First-principles data

Task: estimate the HSE06 on r2SCAN+rVV10 geometries result for rs-GaN with 50 cation% Y (stress-free, one quasi-random Ga24Y24N48 cell) (remark: this method missed its lab check).
Answer: calculated band gap (counting any defect levels) 2.37 eV

Task: estimate the HSE06 on r2SCAN+rVV10 geometries result for rs-Ga0.75Sc0.25N with 4.17 cation% La (stress-free, one quasi-random Ga34Sc12La2N48 cell) (remark: this method missed its lab check).
Answer: calculated band gap (counting any defect levels) 2.78 eV

Q: What does HSE06 give for the polar Pca2₁ phase of HfO2 with 6.25 cat.% Cr and compensating vacancies on 1.56% of O sites (stress-free, one quasi-random Hf30Cr2O63 cell) (remark: not checked against measurements)?
A: The calculated band gap (counting any defect levels) is 4.47 eV.

Task: estimate the HSE06 result for polar orthorhombic (Pca21) HfO2 with Sc on 6.25% of the cation sites and Ta on 6.25% of the cation sites (stress-free, one quasi-random Hf28Sc2Ta2O64 cell) (remark: not checked against measurements).
Answer: calculated band gap (counting any defect levels) 5.45 eV